We ran PBE0-D3(BJ)//ωB97X-D3(BJ) on the gas-phase dissociation BH3(OMe2) → BH2(OMe2) + H (remark: not checked against measurements) and found that its bond dissociation energy at 0 K is 4.17 eV.
We ran r2SCAN-D4//ωB97X-D3(BJ) on the AsBr₂ + Cl channel of gas-phase AsClBr₂ dissociation (remark: not checked against measurements) and found that its bond dissociation energy at 0 K is 3.11 eV.
We ran r2SCAN-D4//ωB97X-D3(BJ) on the gas-phase dissociation MoCl3(NCMe)2 → MoCl3(NCMe) + MeCN (NCMe: acetonitrile) (remark: not checked against measurements) and found that its bond dissociation energy at 0 K is 1.10 eV.
When the gas-phase dissociation MnI2 → MnI + I is calculated with PBE0-D3(BJ)//ωB97X-D3(BJ) (remark: not checked against measurements), the bond dissociation energy at 0 K is 3.25 eV.